Simulation summary

DFT (PBEsol) gives monoclinic ZrTi7Se8 (Cm) (remark: doubtful: the cells may differ in a second way, such as a distortion that only some of them made, so their differences needn't come from the stated change) a TiSe–ZrSe mixing energy (Pnma endmembers as reference) of 15.58 meV atom⁻¹.